{"compound": "cubic CoNi₃Al₄", "space_group": "Im-3m", "method": "LDA", "remark": "doubtful", "alloy formation enthalpy from the Pm-3m parent compounds CoAl and NiAl [meV/atom]": 17.32}